Calculated properties

1. OH-terminated amorphous SiO2 (4.1 OH nm⁻²), reaction O-H* + HfCp(NMe2)3 → O-Hf(C5H5)(NMe2)2* + HNMe2 (HfCp(NMe2)3 = (cyclopentadienyl)tris(dimethylamido)hafnium) at a full inhibitor layer of methanesulfonic acid (bound by MeSO3H + OH* → CH3SO3* + H2O; 3.4 per nm²), less one molecule per cell,, slab cell with a surface area of 1.45 nm²: optB88-vdW//r²SCAN+rVV10 (remark: not checked against measurements; an unconfirmed saddle; one patch of a glass that a learned potential made; the slab has a lower form) transition-state energy relative to the separated reactants -0.66 eV, barrier height measured from the adsorbed state 0.38 eV, E_TS(inhibited) − E_TS(uninhibited), each at its best site 1.24 eV
2. amorphous HfO2 with 6.7 OH per nm², reaction [C5H7O2]* + Hf(NEtMe)4 → NEtMe* + [C5H7O2]Hf(NEtMe)3* (Hf(NEtMe)4 = tetrakis(ethylmethylamido)hafnium) at a full inhibitor layer of acetylacetone (enol) (bound by Hacac + OH* → C5H7O2* + H2O; 3.3 per nm²), less one molecule per cell,, 1.19 nm² cell: r²SCAN+rVV10 (remark: not checked against measurements; from a constrained structure, not a true saddle; one patch of a glass that a learned potential made) transition-state energy relative to the separated reactants 1.26 eV
3. OH-terminated amorphous Al2O3 (7.2 OH nm⁻²), reaction [C2H5O]* + Mo(CO)6 → [C2H5O]Mo(CO)5* + CO at a full inhibitor layer of ethanol (bound by EtOH + OH* → C2H5O* + H2O; 5.4 per nm²), less one molecule per cell,, slab cell with a surface area of 1.11 nm²: ωB97M-V//r²SCAN+rVV10 (remark: not checked against measurements; one patch of a glass that a learned potential made; the slab has a lower form) transition-state energy relative to the separated reactants 0.87 eV, barrier height measured from the adsorbed state 1.68 eV, reaction energy to the adsorbed products, relative to the separated reactants 0.31 eV, net reaction energy with reactants and products at infinite separation 0.32 eV
4. clean (0001) facet of Ru, reaction [C6H17N2Si]* + HfCp(NMe2)3 → NMe2* + [C6H17N2Si]Hf(C5H5)(NMe2)2* (HfCp(NMe2)3 = (cyclopentadienyl)tris(dimethylamido)hafnium) at a full inhibitor layer of bis(dimethylamino)dimethylsilane (bound by SiMe2(NMe2)2 → SiC6H17N2* + ½ H2; 1.9 per nm²), slab cell with a surface area of 1.57 nm²: rev-vdW-DF2//r²SCAN+rVV10 (remark: not checked against measurements; a structure isn't fully relaxed; from a constrained structure, not a true saddle) transition-state energy relative to the separated reactants 2.78 eV, barrier height measured from the adsorbed state 3.44 eV
5. NH2/NH-terminated β-Si3N4(0001) (6.0 NH2/nm², 6.0 NH/nm²), etch step (*N)2(*NH)Si(SH) + HF(g) + H2O(g) → (*N)2(*NH)SiF + H2O(g) + H2S(g) (HF replacing SH, with H2O as the proton's relay), 1.50 nm² slab model: rev-vdW-DF2//r²SCAN+rVV10 (remark: r2SCAN+rVV10 missed its lab check on barriers; a barrierless path may exist; a higher saddle may lie on the way) transition-state energy relative to the separated reactants 0.54 eV, ΔE‡_rev (adsorbed products → TS) 1.94 eV
6. clean (110) facet of W, reaction MoOF4 → MoF4* + O* at a full inhibitor layer of aniline (bound by aniline → C6H6N* + ½ H2; 2.0 per nm²), less one molecule per cell,, slab cell with a surface area of 1.48 nm²: r²SCAN+rVV10 (remark: not checked against measurements) transition-state energy relative to the separated reactants -4.90 eV, E_TS(inhibited) − E_TS(uninhibited), each at its best site -0.63 eV, reaction energy to the adsorbed products, relative to the separated reactants -5.50 eV
7. clean (110) facet of Mo, reaction [C4H9S]* + Mo(cht)(CO)3 → [C4H9S]Mo(cht)(CO)2* + CO (Mo(cht)(CO)3 = tricarbonyl(cycloheptatriene)molybdenum) at a full inhibitor layer of butanethiol (bound by BuSH → C4H9S* + ½ H2; 5.9 per nm²), less one molecule per cell,, slab cell with a surface area of 1.54 nm²: r²SCAN+rVV10 (remark: not checked against measurements; a structure isn't fully relaxed; from a constrained structure, not a true saddle) transition-state energy relative to the separated reactants 4.02 eV, barrier height measured from the adsorbed state 4.66 eV
8. Cu2O(100) with 5.6×10¹⁴ cm⁻² bridging OH (copper native oxide model), reaction O-H* + Ru(tmm)(CO)3 → O-Ru(CO)3(tmm·H)* (Ru(tmm)(CO)3 = tricarbonyl(trimethylenemethane)ruthenium) at a full inhibitor layer of butylphosphonic acid (bound by BuPO3H2 + OH* → PC4H10O3* + H2O; 5.6 per nm²), less one molecule per cell,, slab cell with a surface area of 1.43 nm²: r²SCAN+rVV10 (remark: not checked against measurements; from a constrained structure, not a true saddle; the reference layer relaxed to a lower form) transition-state energy relative to the separated reactants 4.40 eV, barrier height measured from the adsorbed state 5.03 eV, E_TS(inhibited) − E_TS(uninhibited), each at its best site 4.21 eV